Computed values

The removal of one surface atom as Ag(g) on I adsorbed on clean Ag(111), coverage 10.4 nm⁻² (A = 0.86 nm² per surface cell) was studied in RPBE//r2SCAN+rVV10 (remark: not checked against measurements; a rebuilt layer, which a real surface needn't reach; an upper bound), where its removal energy (at the easiest site found, with any ligands taken from the surface) equals 1.87 eV.

Within optB88-vdW//rev-vdW-DF2, SiH2Cl2 coadsorbed with a pre-existing Cp adlayer (1.9 per nm²) on Ni/Si-terminated NiSi(111) (lateral cell area: 1.54 nm²) (remark: the same calculation in rev-vdW-DF2 missed its lab check on clean surfaces; an adsorbed state may be short-lived; the clean surface's cell may differ in width) is found to have a change in adsorption energy from the clean surface (positive if weaker) of -0.09 eV.

Heusler Ni2HfAl (Fm-3m) (r2SCAN structure) was studied in HSE06 + Boltzmann transport with a constant mean free path (remark: the same calculation in r2SCAN missed its lab check; the mean Hall coefficient's sign depends on the scattering that is assumed), where its ordinary weak-field Hall coefficient at 295 K (negative if electron-like) equals 0.073 ×10⁻¹⁰ m³/C.

MoF6/fluorinated w-ZnO(10-10) (11.9 F nm⁻²) (coverage 0.75 × 10¹⁴ cm⁻², molecular state) was studied in r2SCAN+rVV10 (remark: not checked against measurements; partly dissociated, with a bond stretched by over 18%; the surface is metastable, as it has a lower form; at best metastable, as a reacted form is lower in r2SCAN+rVV10; a bond of the surface opens), where its adsorption energy (negative if bound) equals -1.22 eV.

The reaction [C4H9S]* + AlMe2(OiPr) → Me* + [C4H9S]AlMe(OiPr)* (AlMe2(OiPr) = isopropoxodimethylaluminium) at a full inhibitor layer of butanethiol (bound by BuSH → C4H9S* + ½ H2; 5.7 per nm²), less one molecule per cell, on bare Ru(0001) (1.57 nm² cell) was studied in rev-vdW-DF2//r2SCAN+rVV10 (remark: not checked against measurements; the top may be a constrained point on the way into the layer), where its transition-state energy (relative to the separated reactants) equals -0.14 eV.

Within r2SCAN, an O atom (bonded to 4 In at 2.12 to 2.27 Å) in a-InGaO (In:Ga = 3:1) (pristine, quenched model 3) (remark: such values missed their lab check; a learned potential made the glass) is found to have a quadrupole coupling C_Q of ¹⁷O of -1.70 MHz and a field-gradient asymmetry η of 0.32.

Within transition-state theory on rev-vdW-DF2//r2SCAN+rVV10, the reaction O-H* + MoO2Cl2 → O-MoO2Cl* + HCl at a full inhibitor layer of dichlorodimethylsilane (bound by SiMe2Cl2 + H* → SiC2H6Cl* + HCl; 2.8 per nm²), less one molecule per cell, on amorphous SiO2 with 4.1 OH/nm² (1.45 nm² periodic slab, gas held at 10 Pa) (remark: not checked against measurements; one patch of a glass that a learned potential made; the slab has a lower form; with estimated vibrations) is found to have a log10 of the net rate per site in s⁻¹, ignoring competing reactions (250 °C) of -3.8, a log10 of the net rate per site in s⁻¹, ignoring competing reactions (400 °C) of -3.1 and a log10 of the net rate per site in s⁻¹, ignoring competing reactions (550 °C) of -2.6.

Within RPBE + dilute-defect thermodynamics, orthorhombic LuSi (Cmcm) (0.2 at.% Si-rich) (remark: the same calculation in r2SCAN missed its lab check on diffusion in compounds; a lower path may exist) is found to have an effective activation energy at 300 °C of diffusion by the Si vacancy, formation plus migration (along b) of 7.02 eV, an effective activation energy at 300 °C of diffusion by the Lu antisite-vacancy pair, formation plus migration (along b) of 12.16 eV, an effective activation energy at 300 °C of diffusion by the Si antisite-vacancy pair, formation plus migration (along b) of 2.28 eV and an effective activation energy at 300 °C of diffusion by the divacancy, formation plus migration (along b) of 4.91 eV.